With r2SCAN meta-GGA, we obtain for CaIr2SiGe (space group I4mm) a volume of 17.3 Å³/atom. Calculations on Ta2Se3 (tantalum selenide) (space group P21/m) (ε_biax = +2.4% in the (100) plane, all other strains zero) with r2SCAN meta-GGA yield a mean distance to the nearest neighbour of 2.589 Å, a shortest distance from Ta to its first shell of neighbours of 2.519 Å and a longest distance from Ta to its first shell of neighbours of 3.193 Å. Calculations on KRhSe2 (potassium rhodium selenide) (space group P-3m1) with HSE06 hybrid DFT yield a volume of 23.0 Å³/atom. With rVV10, we obtain for Ga3Al3TeSe2S3 (space group P31m) (biaxially strained by +1% in the (0001) plane) a volume of 25.3 Å³/atom.